formula, system, functional, remark, result
amorphous phase of In-Ga-Zn-O with 4:1:1 cation stoichiometry, "Ga atom (bonded to 4 O; 2.37 Å from the defect) at interstitial H (charge -1; as a hydroxyl; nearest metals Ga at 2.4 Å, In at 2.6 Å, In at 2.7 Å, In at 2.8 Å and In at 3.2 Å)", LAK on r2SCAN geometries, "such values missed their lab check; a learned potential made the glass; metals trap two of the electrons, and in HSE06 such forms are almost never as stable as charge +1; includes a lasting rearrangement of the glass; the sign means little, as η is near 1", ⁷¹Ga C_Q -18.3 MHz
a-InGaZnO₄ (cooling rate 3 K/ps), "Ga atom (bonded to 4 O at 1.81 to 1.97 Å) (the lower in coupling of 2 such), quenched structure 2, no defects", HSE06 on r2SCAN geometries, such values missed their lab check; a learned potential made the glass, ⁷¹Ga C_Q -27.9 MHz
amorphous Ga2O3, "Ga atom (bonded to 4 O; 2.01 Å from the defect) at an O vacancy (charge +2; the missing O was bonded to 3 Ga; nearest metals Ga at 1.9 Å, Ga at 2.0 Å, Ga at 2.1 Å, Ga at 2.7 Å and Ga at 2.9 Å)", HSE06 on r2SCAN geometries, such values missed their lab check; a learned potential made the glass, ⁷¹Ga C_Q 8.0 MHz
amorphous phase of In-Ga-Zn-O with 1:4:1 cation stoichiometry, "Ga atom (neighbours O at 1.88, 1.95, 1.96 and 2.21 Å; H at 1.53 Å; nearest metal Ga at 3.05 Å; 1.53 Å from the defect) at an O vacancy holding two H (charge 0; as two H on metals; the missing O was bonded to 1 In and 2 Ga; nearest metals Ga at 2.1 Å, Ga at 2.4 Å, In at 2.5 Å, Ga at 2.9 Å and Ga at 3.3 Å)", HSE06 on r2SCAN geometries, such values missed their lab check; a learned potential made the glass, ⁷¹Ga C_Q -29.3 MHz; asymmetry parameter η of the electric field gradient tensor 0.60
amorphous phase of In-Ga-Zn-O with 1:1:2 cation stoichiometry, "Ga atom (bonded to 4 O and 1 H; to 5 O without the defect; 1.82 Å from the defect) at an O vacancy holding one H (charge +1; as H on metal; the missing O was bonded to 2 Ga and 1 Zn; nearest metals Ga at 1.7 Å, Ga at 1.9 Å, Zn at 2.0 Å, In at 3.2 Å and Zn at 3.4 Å)", HSE06 on r2SCAN geometries, such values missed their lab check; a learned potential made the glass, ⁷¹Ga C_Q 42.2 MHz
amorphous In-Ga-Zn oxide (In:Ga:Zn = 1:2:1), "Ga atom (bonded to 4 O; 3.83 Å from the defect) at an O vacancy (charge +2; the missing O was bonded to 2 In and 1 Ga; nearest metals Ga at 2.0 Å, In at 2.0 Å, In at 2.9 Å, In at 3.4 Å and Ga at 3.5 Å)", r2SCAN, such values missed their lab check; a learned potential made the glass; includes a lasting rearrangement of the glass, ⁷¹Ga C_Q -12.6 MHz; asymmetry parameter η of the electric field gradient tensor 0.67
amorphous phase of In-Ga-Zn-O with 1:1:4 cation stoichiometry, "Ga atom (bonded to 4 O; 3.53 Å from the defect) at interstitial H (charge +1; as a hydroxyl; nearest metals Ga at 2.4 Å, Zn at 2.6 Å, In at 2.6 Å, Ga at 3.1 Å and Ga at 3.5 Å)", r2SCAN, such values missed their lab check; a learned potential made the glass, ⁷¹Ga C_Q -15.7 MHz; asymmetry parameter η of the electric field gradient tensor 0.56
amorphous phase of In-Ga-Zn-O with 2:3:1 cation stoichiometry, "Ga atom (bonded to 5 O; 3.43 Å from the defect) at an O vacancy (charge +2; the missing O was bonded to 1 In and 2 Ga; nearest metals Ga at 2.2 Å, In at 2.3 Å, Ga at 2.4 Å, Ga at 3.4 Å and Zn at 3.5 Å)", LAK on r2SCAN geometries, such values missed their lab check; a learned potential made the glass, ⁷¹Ga C_Q -18.7 MHz
amorphous ternary oxide containing indium and gallium in a mole ratio of 1 to 5, "Ga atom (bonded to 6 O; 2.95 Å from the defect) at an O vacancy holding two H (charge +2; as one H on metal and a hydroxyl; the missing O was bonded to 3 Ga; nearest metals Ga at 2.0 Å, Ga at 2.2 Å, Ga at 2.6 Å, Ga at 3.2 Å and Ga at 3.4 Å)", r2SCAN, such values missed their lab check; a learned potential made the glass, ⁷¹Ga C_Q -6.9 MHz; asymmetry parameter η of the electric field gradient tensor 0.46
amorphous phase of In-Ga-Zn-O with 2:2:1 cation stoichiometry, "Ga atom (bonded to 5 O; 3.04 Å from the defect) at interstitial H (charge +1; as a hydroxyl; nearest metals Zn at 2.3 Å, Zn at 2.5 Å, In at 2.7 Å, Ga at 2.9 Å and Ga at 3.0 Å)", r2SCAN, such values missed their lab check; a learned potential made the glass; includes a lasting rearrangement of the glass, ⁷¹Ga C_Q -10.3 MHz; asymmetry parameter η of the electric field gradient tensor 0.46
amorphous ternary oxide containing indium and gallium in a mole ratio of 1 to 2, "Ga atom (bonded to 4 O; 3.94 Å from the defect) at an O vacancy holding two H (charge +2; as one H on metal and a hydroxyl; the missing O was bonded to 4 Ga; nearest metals Ga at 1.8 Å, Ga at 2.0 Å, Ga at 2.2 Å, Ga at 2.2 Å and Ga at 3.3 Å)", HSE06 on r2SCAN geometries, such values missed their lab check; a learned potential made the glass, ⁷¹Ga C_Q -16.4 MHz
amorphous phase of In-Ga-Zn-O with 1:3:6 cation stoichiometry, "Ga atom (bonded to 4 O at 1.85 to 1.88 Å), quenched structure 3, no defects", HSE06 on r2SCAN geometries, such values missed their lab check; a learned potential made the glass, ⁷¹Ga C_Q 18.5 MHz
amorphous ternary oxide containing indium and gallium in a mole ratio of 3 to 1, "Ga atom (bonded to 4 O; 3.79 Å from the defect) at an O vacancy holding one H (charge -1; as H on metal; the missing O was bonded to 3 In and 1 Ga; nearest metals Ga at 1.6 Å, In at 2.3 Å, In at 2.6 Å, In at 3.0 Å and In at 3.6 Å)", LAK on r2SCAN geometries, "such values missed their lab check; a learned potential made the glass; it may ionize in a larger cell; metals trap two of the electrons, and in HSE06 such forms are almost never as stable as charge +1", ⁷¹Ga C_Q -10.1 MHz
amorphous ternary oxide containing gallium and zinc in a mole ratio of 1 to 1, "Ga atom (bonded to 4 O; 3.17 Å from the defect) at an O vacancy (charge +2; the missing O was bonded to 1 Ga and 2 Zn; nearest metals Ga at 1.8 Å, Zn at 2.1 Å, Zn at 2.2 Å, Ga at 3.2 Å and Zn at 3.5 Å)", LAK on r2SCAN geometries, such values missed their lab check; a learned potential made the glass, ⁷¹Ga C_Q 31.1 MHz
amorphous phase of In-Ga-Zn-O with 2:1:2 cation stoichiometry, "Ga atom (bonded to 4 O; to 5 O without the defect; 1.76 Å from the defect) at an O vacancy (charge 0; the missing O was bonded to 1 In, 1 Ga and 2 Zn; nearest metals Zn at 1.6 Å, Ga at 1.8 Å, Zn at 1.8 Å, In at 2.9 Å and Zn at 3.4 Å)", HSE06 on r2SCAN geometries, such values missed their lab check; a learned potential made the glass, ⁷¹Ga C_Q 16.3 MHz
amorphous ternary oxide containing gallium and zinc in a mole ratio of 2 to 1, "Ga atom (bonded to 4 O; 3.38 Å from the defect) at an O vacancy holding two H (charge 0; as two H on metals; the missing O was bonded to 3 Ga; nearest metals Ga at 1.6 Å, Ga at 2.2 Å, Ga at 3.1 Å, Zn at 3.2 Å and Ga at 3.3 Å)", LAK on r2SCAN geometries, such values missed their lab check; a learned potential made the glass, ⁷¹Ga C_Q -13.4 MHz